Computed values

[DFT (r2SCAN)] rhombohedral Sc2CuAl3 (space group R-3m): ρ = 3.81 g/cc, energy relative to the most stable decomposition products = -7 meV atom⁻¹, cohesion energy = 4.31 eV atom⁻¹, total DOS at the Fermi energy = 0.66 per eV per atom
[r2SCAN+rVV10] monoclinic Nb3Te4Se2 (space group C2/m): exfoliation energy per unit area without the van der Waals term = 9 meV/Å^2